Computed values

crystal; system; theory; remark; stiffness tensor element c44 [GPa]; stiffness tensor element c55 [GPa]; stiffness tensor element c66 [GPa]
polar orthorhombic (space group No. 29) HfO2 co-substituted with Al (6.25% of cation sites) and Ti (3.12% of cation sites) plus compensating O-site vacancies (1.56% of O sites); zero external stress, one Hf29Al2TiO63 SQS supercell, one domain, index 1 for the long axis and 3 for the polar axis, pointing along P relative to fluorite; LDA; not checked against measurements; 76; 73; 111
Hf0.5Zr0.5O2:(Al,Nb) in the polar Pca2₁ phase, on 12.5% and 12.5% of cation sites respectively; zero external stress, one Hf12Zr12Al4Nb4O64 SQS supercell, one domain, index 1 for the long axis and 3 for the polar axis, pointing along P relative to fluorite; LDA; not checked against measurements; 69; 65; 107